Calculated properties

a-InGaZnO4 at a low density of 4.75 g/cm³, O atom (bonded to 1 In, 1 Ga and 1 Zn at 1.86 to 2.05 Å), pristine, quenched model 2 by r²SCAN (remark: such values missed their lab check; a learned potential made the glass) => ¹⁷O quadrupolar coupling constant C_Q 4.64 MHz, EFG tensor asymmetry 0.66